Calculated properties

| Crystal | Symmetry | System | Theory | Theoretical energy band gap [eV] |
|---|---|---|---|---|
| Cd1 Hg6 Se5 Te2 | R3m | on the lattice of MgHg6Se5Te2 | HSE | 0.00 |
| Cu3Sn4 | C2/m | +1.12% shear strain between [100] and [010] | HSE | 0.00 |
| YHSSe | P21/m | - | HSE | 2.60 |
| OF2 | I41/amd | - | HSE06+D3(BJ) | 6.31 |